Calculated properties

According to r2SCAN, CoLaN3 in P21/c, no. 14 has a bulk modulus B_0 of 129 GPa. At the r2SCAN level, ordered Zr0.25Ti0.75 in P63/mmc, no. 194 shows a bulk modulus B_0 of 109 GPa.